First-principles data

According to r²SCAN+rVV10, rhombohedral La₈AsSe₃S₄ (R3̄m) has a G of 42.2 GPa, an elastic modulus of 108 GPa, a Poisson coefficient of 0.28, a ρ of 6.00 g/cm^3, a B of 80.1 GPa and a universal anisotropy factor A_U of 2.0.

According to r²SCAN+rVV10, orthorhombic Ca₂GeSe₄ (Pnma) has a G of 15.6 GPa, an elastic modulus of 41.2 GPa, a Poisson coefficient of 0.32, a ρ of 3.89 g/cm^3, a B of 37.9 GPa and a universal anisotropy factor A_U of 0.44.